DFT results

Task: estimate the r²SCAN result for Mn2NiMoO6 (space group R3) (remark: doubtful).
Answer: net spin moment 0.80 Bohr magnetons per atom

Task: estimate the AM05 result for FeY<sub>2</sub>C (space group Immm, orthorhombic) (spins ferromagnetic).
Answer: net spin moment 0.16 Bohr magnetons per atom